Compound; Symmetry; Method; m*h,a [m₀]; Hole effective mass along c [m₀]; Hole effective mass along [010] [m₀]
CdAsP; #24; DFT (r2SCAN); 0.38; 0.73; 0.81
K₆Po₂Se; #71; r2SCAN+rVV10; 3.1; 21; 28